DFT results

SrCu₄O₃ (space group Cm) | r²SCAN | theoretical density 5.86 g/cc | signed distance to the hull of all other phases (positive above) 54 meV/atom | cohesion energy 4.35 eV/atom
Th₂CoNi₉ (space group Immm) | r²SCAN | net magnetic moment μ 0.32 Bohr magnetons per atom
tetragonal lithium metaborate | r²SCAN | formation enthalpy -2.56 eV/atom; vs observed: LiBO2 (monoclinic, P21/c): formation enthalpy = -1019.2 kJ/mol (298 K)
low quartz (silicon(IV) oxide) | r²SCAN | formation enthalpy -3.02 eV/atom; vs observed: formation enthalpy = -910.94 kJ/mol (alpha quartz)
ZnSi₂O₅ (space group P6/mmm) | r²SCAN | formation enthalpy -2.41 eV/atom
TlSb (space group F-43m) | r²SCAN+rVV10 | theoretical density 7.37 g/cc | cohesion energy 2.44 eV/atom | total DOS at the Fermi energy 0.07 per eV per atom
K3PbTi2(CN2)6 (space group R3) | r²SCAN (remark: the magnetic order is undecided) | net magnetic moment μ 0.04 Bohr magnetons per atom
TaSiN3 (space group Cc) | r²SCAN | net magnetic moment μ 0.00 Bohr magnetons per atom
Ca₃TiOS₄ (space group P-1) | r²SCAN | theoretical density 2.78 g/cc | signed distance to the hull of all other phases (positive above) 47 meV/atom | cohesion energy 5.24 eV/atom
FeCoAl₂ (space group Fm-3m), spin-unpolarized | r²SCAN | formation enthalpy -0.33 eV/atom
Pb4Fe3InO4(BO3)4 (space group P-1) | r²SCAN+U+rVV10 | highest magnetic moment on any atom 3.97 μ_B | spontaneous magnetization 0.16 T | lowest energy among non-FM spin configurations, referenced to FM -26 meV per magnetic atom
Cu₂PdGeO₅ (space group P-1) | r²SCAN | calculated minimum direct energy gap 0.90 eV
Na₂InBi (space group Fm-3m) | r²SCAN+rVV10 | incompressibility 28 GPa
NdBi₂ (space group Cmce) | r²SCAN+rVV10 | theoretical density 9.85 g/cc | total DOS at the Fermi energy 0.29 per eV per atom
Ti₄Ta (space group P-1) | r²SCAN | formation enthalpy 0.10 eV/atom
CuFeInO₄ (space group P2/m) | r²SCAN+U | shear elastic modulus 57 GPa | Young's modulus 153 GPa
CoPd₁₁Tl₁₂ (space group Fmmm) | r²SCAN | highest magnetic moment on any atom 1.84 μ_B | spontaneous magnetization 0.00 T | abs(P(EF)) 0.00 % | lowest energy among non-FM spin configurations, referenced to FM -20 meV per magnetic atom
Sn₂NbTe₆ (space group P-1) | r²SCAN+rVV10 | formation enthalpy -0.31 eV/atom
(211) CdTeO₂F₂ surface (space group I4₁md) | r²SCAN | surface energy σ 0.33 J m⁻²
InSiPS₂ (space group P6₃/mmc) | r²SCAN+rVV10 | calculated band gap Eg 0.00 eV
CoSbF₆ (space group P3) | r²SCAN+U+rVV10 | average volume per atom 13.3 Å^3/atom
BaHf5Sn3 (space group I4/mmm) | r²SCAN | formation enthalpy -0.30 eV/atom
Ag₃B₂ (space group P-3) | r²SCAN | average volume per atom 14.0 Å^3/atom
Nb₂MoZn₆ (space group P6₃/mmc), spin-unpolarized | r²SCAN | theoretical density 8.67 g/cc | cohesion energy 3.22 eV/atom | total DOS at the Fermi energy 0.393 per eV per atom
La₄NiSb₅ (space group P-4m2) | r²SCAN+rVV10 | calculated band gap Eg 0.00 eV
NiAlGe (space group F-43m), spin-unpolarized | r²SCAN | average volume per atom 14.6 Å^3/atom
LiLa2YHfTiO9 (space group P-1) | r²SCAN | average volume per atom 12.5 Å^3/atom
LiInSi2N4 (space group Pc) | HSE | formation enthalpy -0.91 eV/atom
Ag₂CuF₆ (space group P2/m) | HSE | calculated band gap Eg 1.93 eV
Ag5Fe3F14 (space group R-3m) | r²SCAN | average volume per atom 14.0 Å^3/atom
HfTa₂C₂ (space group R-3m) | r²SCAN | shear elastic modulus 175 GPa | Young's modulus 430 GPa
sodium fluoride (space group P6₃/mmc) | r²SCAN | formation enthalpy -2.91 eV/atom; vs observed: NaF (Fm-3m): formation enthalpy = -575.8 kJ/mol (298 K)